First-principles data

At the DFT (r2SCAN) level, VB3 (P63/mmc) shows a V/N of 8 Å³/atom.
At the DFT (r2SCAN) level, Y2Ge2SCl (P4/nmm) shows a formation energy of -1.5 eV per atom.